Within HSE, a F–F defect pair (F_i–F_i) in α-calcium fluoride (remark: another spin is within 0.1 eV) is found to have a μ_spin(q = +1) of 3 μB.
Within HSE, a N–Nb defect pair (N_i–Nb_Hf) in monoclinic hafnia (remark: Nb_Hf–N_i can rearrange into a lower defect) is found to have a μ_spin(q = +4) of 0 μB, a μ_spin(q = +3) of 1 μB, a μ_spin(q = +2) of 0 μB, a μ_spin(q = 0) of 0 μB and a μ_spin(q = -4) of 2 μB.
Within HSE, Si replacing Hf (Si_Hf) in HZO (Pc) (long-range-ordered alloy) is found to have a μ_spin(q = +1) of 1 μB, a μ_spin(q = 0) of 0 μB and a μ_spin(q = -1) of 1 μB.
Within HSE, a Cl–C defect pair (Cl_O–C_Al) in alpha-aluminum oxide (R-3c) (remark: C_Al–Cl_O can rearrange into a lower defect) is found to have a μ_spin(q = +2) of 0 μB, a μ_spin(q = +1) of 1 μB and a μ_spin(q = 0) of 0 μB.